Computed values

At the DD-PBE0 on HSE06 geometries level, iridium on the titanium site in tetragonal strontium titanate in I4/mcm (charge +1, spin 1, about C1 symmetry, nucleus: Sr with 12 O at 2.64 to 2.87 Å, 3.4 Å from the atom with the most spin) (remark: some of the distortion may be the host's own; the sign means little, as η is near 1) shows a ⁸⁷Sr quadrupole coupling e²Qq/h of -7.57 MHz.